DFT results

compound, functional, result
a random fcc Cu0.917Au0.083 alloy, r2SCAN, average Bader charge of Cu 0.05 e; average Bader charge of Au -0.54 e
a random fcc Cu0.917Ge0.083 alloy, r2SCAN, average Bader charge of Cu 0.00 e; average Bader charge of Ge -0.05 e